{"compound": "rhombohedral Fe₇InS₃₂Sc₁₅Sr", "space_group": "R3m, no. 160", "method": "r2SCAN", "magnetic moment per atom [μB/atom]": 0.07}
{"compound": "tetragonal Rb₄SiO₄ (rubidium orthosilicate)", "space_group": "I-4, no. 82", "system": "(112) face", "method": "r2SCAN", "surface energy γ [J/m^2]": 0.29}